Simulation summary

According to r2SCAN meta-GGA, ordered In0.5Ga0.5As0.375Sb0.625 (space group P1) has a lattice constant a of 6.200 Å, a lattice constant b of 8.721 Å and a lattice constant c of 9.746 Å.

At the r2SCAN meta-GGA level, AuSb3Se3 (space group P21/m) shows a lattice constant a of 8.136 Å, a lattice constant b of 3.990 Å and a lattice constant c of 11.48 Å.

At the HSE06 hybrid DFT level, Sn2GeSe3 (space group P3m1) shows a lattice constant a of 4.123 Å, a lattice constant c of 10.69 Å, a density of 5.771 g/cm³, a mean distance to the nearest neighbour of 2.793 Å and a shortest distance between two atoms of 2.712 Å.

According to r2SCAN meta-GGA, Cu2GeS3 (space group Fdd2) has a lattice constant a of 7.462 Å, a lattice constant b of 22.41 Å, a lattice constant c of 10.48 Å, a density of 4.484 g/cm³, a mean distance to the nearest neighbour of 2.247 Å and a shortest distance between two atoms of 2.204 Å. Experimentally, Cu2GeS3 (tetragonal) has a density of 4.46 g/cm³ (experimental, not X-ray).